First-principles data

| Crystal | System | Theory | Remark | Surface-normal component of the infrared intensity per cell [km/mol] |
|---|---|---|---|---|
| α-cristobalite SiO2(101) with 4.9 single silanols per nm² | band of the bend of OH bonded to Si (mixed with the Si-O stretch of OH bonded to Si; motion of the slab's own bonds; 2 modes per cell) at the reacting site after the step O-Mo(NMe2)3* → O-MoH(NMe2)2* + MeN=CH2 (earlier: Mo(NMe2)4 binds at O-H and loses NMe2 as HNMe2), 1.6 nm² cell | rev-vdW-DF2 | not checked against measurements; the product may have lower forms | 33 |